1. α-cristobalite SiO2(101) with 4.9 single silanols per nm², surface O atom (bonded to Si, and to Sb of the adsorbate; 0.4 Å below the adsorbate-free surface's top heavy atom) beside the adsorbed product of the step O-Sb(OEt)2* + Se(SiMe3)2 → O-Sb(OEt)(Se(SiMe3))* + SiMe3(OEt) (earlier: Sb(OEt)3 binds at O-H and loses OEt as EtOH), coverage 0.61 per nm²: r²SCAN ΔSCF on r²SCAN+rVV10 geometries (remark: its lab check passed, but had no case like this; the product may have lower forms) initial-state term of ΔE<sub>B</sub>(O 1s) relative to the substrate line -0.34 eV